PdCuAu6 (space group I4/mmm, tetragonal) by r2SCAN meta-GGA -> density 16.97 g/cm³, mean distance to the nearest neighbour 2.799 Å, mean distance from Au to its 12 nearest neighbours 2.881 Å
La3AgAu (space group Cmcm, orthorhombic) by r2SCAN meta-GGA -> density 8.229 g/cm³, mean distance to the nearest neighbour 3.225 Å, lattice constant a 5.400 Å, lattice constant b 20.04 Å, lattice constant c 5.383 Å, mean distance from Au to its 8 nearest neighbours 3.274 Å
Zr6Ru2LiZn3 (space group I4mm, tetragonal) by r2SCAN meta-GGA -> density 7.327 g/cm³, mean distance to the nearest neighbour 2.840 Å, lattice constant a 4.667 Å, lattice constant c 19.83 Å, mean distance from Zn to its 8 nearest neighbours 2.874 Å, mean distance from Li to its 8 nearest neighbours 2.876 Å
NbMo5CN5 (space group Pm) by r2SCAN meta-GGA -> density 8.846 g/cm³, mean distance to the nearest neighbour 2.175 Å, lattice constant a 5.005 Å, lattice constant b 2.889 Å, lattice constant c 8.499 Å, β of the conventional cell 90.02 °
Y2AlN3 (space group C2/m, monoclinic) by HSE06 hybrid DFT -> density 5.382 g/cm³, mean distance to the nearest neighbour 2.198 Å, lattice constant a 16.86 Å, lattice constant b 3.238 Å, lattice constant c 5.844 Å, β of the conventional cell 107.3 °
HfSc2MnRu2 (space group I4/mmm, tetragonal) by DFT (PBEsol) -> density 9.028 g/cm³, mean distance to the nearest neighbour 2.728 Å, lattice constant a 4.500 Å, lattice constant c 19.09 Å, mean distance from Sc to its 14 nearest neighbours 2.941 Å, mean distance from Hf to its 14 nearest neighbours 2.933 Å
HfNbPt14 (space group Cmmm, orthorhombic) by r2SCAN meta-GGA -> density 19.92 g/cm³, mean distance to the nearest neighbour 2.775 Å, lattice constant a 5.608 Å, lattice constant b 15.93 Å, lattice constant c 5.605 Å, mean distance from Hf to its 12 nearest neighbours 2.791 Å
ordered Zr0.5Ti1.5B (space group Cm, monoclinic) by r2SCAN meta-GGA -> density 5.064 g/cm³, mean distance to the nearest neighbour 2.203 Å, lattice constant a 11.63 Å, lattice constant b 3.103 Å, lattice constant c 4.757 Å, β of the conventional cell 101.7 °
CoCuAu2In2 (space group C2/m, monoclinic) by r2SCAN meta-GGA -> density 11.04 g/cm³, mean distance to the nearest neighbour 2.585 Å, mean distance from Cu to its 10 nearest neighbours 2.674 Å, mean distance from Co to its 10 nearest neighbours 2.674 Å
NaAgInGaTe4 (space group I-4, tetragonal) by DFT (PBEsol) -> density 5.170 g/cm³, mean distance to the nearest neighbour 2.717 Å, lattice constant a 6.224 Å, lattice constant c 13.69 Å, mean distance from In to its 4 nearest neighbours 2.816 Å, mean distance from Ga to its 4 nearest neighbours 2.642 Å
In3Ga2As2Sb3 (space group C2, monoclinic) by r2SCAN meta-GGA -> density 5.559 g/cm³, mean distance to the nearest neighbour 2.580 Å, lattice constant a 13.86 Å, lattice constant b 6.217 Å, lattice constant c 9.767 Å, β of the conventional cell 134.8 °
HfZr2Ru3Ge2Si (space group Amm2) by r2SCAN meta-GGA -> density 9.581 g/cm³, mean distance to the nearest neighbour 2.586 Å, lattice constant a 3.674 Å, lattice constant b 11.70 Å, lattice constant c 6.755 Å, mean distance from Hf to its 11 nearest neighbours 2.890 Å
Ni2Pt2TiSi3 (space group P2, monoclinic) by r2SCAN meta-GGA -> density 10.05 g/cm³, mean distance to the nearest neighbour 2.461 Å, lattice constant a 4.667 Å, lattice constant b 5.141 Å, lattice constant c 4.712 Å, β of the conventional cell 110.8 °
NbSn2PtTe7Se (space group Pm, monoclinic) by r²SCAN+D3(BJ) -> density 7.072 g/cm³, mean distance to the nearest neighbour 2.705 Å, lattice constant a 6.164 Å, lattice constant b 7.971 Å, lattice constant c 7.158 Å, β of the conventional cell 90.41 °
KRb3Cl8F4 (space group I4/mmm, tetragonal) by HSE06 hybrid DFT -> density 2.499 g/cm³, mean distance to the nearest neighbour 2.328 Å, lattice constant a 7.875 Å, lattice constant c 14.04 Å, mean distance from Rb to its 4 nearest neighbours 2.810 Å, mean distance from K to its 4 nearest neighbours 2.709 Å
Ir5RhSn8 (space group P1, triclinic) by DFT (PBEsol) -> density 12.09 g/cm³, mean distance to the nearest neighbour 2.661 Å, lattice constant a 6.583 Å, lattice constant b 6.913 Å, lattice constant c 6.918 Å, mean distance from Rh to its 8 nearest neighbours 2.748 Å
Mg2ScTiRh2Pt2 (space group P-42m, tetragonal) by r2SCAN meta-GGA -> density 9.866 g/cm³, mean distance to the nearest neighbour 2.685 Å, lattice constant a 6.387 Å, lattice constant c 6.085 Å, mean distance from Sc to its 14 nearest neighbours 2.906 Å, mean distance from Ti to its 14 nearest neighbours 2.903 Å
Ag4SiGeS6 (space group P21, monoclinic) by r2SCAN meta-GGA -> density 4.601 g/cm³, mean distance to the nearest neighbour 2.284 Å, lattice constant a 6.659 Å, lattice constant b 6.681 Å, lattice constant c 11.76 Å, β of the conventional cell 91.88 °
La4Pt2Pd2AsP3 (space group Imm2) by r2SCAN meta-GGA -> density 8.534 g/cm³, mean distance to the nearest neighbour 2.687 Å, lattice constant a 4.281 Å, lattice constant b 16.23 Å, lattice constant c 7.430 Å, mean distance from P to its 3 nearest neighbours 2.453 Å
Ca3ZnPS2Cl (space group Immm, orthorhombic) by r2SCAN meta-GGA -> density 2.935 g/cm³, mean distance to the nearest neighbour 2.731 Å, lattice constant a 5.483 Å, lattice constant b 5.759 Å, lattice constant c 11.33 Å, mean distance from Ca to its 6 nearest neighbours 2.833 Å
Pd2Pt6In (space group Imm2) by r2SCAN meta-GGA -> density 17.77 g/cm³, mean distance to the nearest neighbour 2.785 Å, lattice constant a 3.933 Å, lattice constant b 8.432 Å, lattice constant c 8.443 Å, mean distance from Pt to its 12 nearest neighbours 2.801 Å
RhAgAuZn3 (space group I4/mmm, tetragonal) by r2SCAN meta-GGA -> density 11.30 g/cm³, mean distance to the nearest neighbour 2.643 Å, lattice constant a 4.247 Å, lattice constant c 19.68 Å, mean distance from Au to its 14 nearest neighbours 2.904 Å, mean distance from Ag to its 14 nearest neighbours 2.898 Å
Ca3Cu6As3SbP2 (space group P31m, trigonal) by r2SCAN meta-GGA -> density 5.255 g/cm³, mean distance to the nearest neighbour 2.467 Å, lattice constant a 6.994 Å, lattice constant c 6.789 Å, mean distance from Sb to its 4 nearest neighbours 2.598 Å, mean distance from P to its 4 nearest neighbours 2.315 Å
Ba8Zn3HgO12 (space group P1, triclinic) by HSE06 hybrid DFT -> density 6.497 g/cm³, mean distance to the nearest neighbour 2.229 Å, lattice constant a 5.947 Å, lattice constant b 6.433 Å, lattice constant c 12.63 Å, mean distance from Zn to its 4 nearest neighbours 1.999 Å